Computed values

- Se<sub>2</sub>SnTa (P-6m2): PBEsol (remark: without LO-TO splitting) highest zone-center phonon 282 cm-1
- CoNi<sub>5</sub> (Cmmm): PET-OMat-S (machine-learned potential) (remark: without LO-TO splitting) highest zone-center phonon 283 cm-1
- AgScSe<sub>3</sub>Sr (Cmcm): PBEsol (remark: without LO-TO splitting) highest zone-center phonon 232 cm-1
- MnP-type PdSi, -1.2% biaxial strain in the (100) plane: PBEsol (remark: without LO-TO splitting) highest zone-center phonon 390 cm-1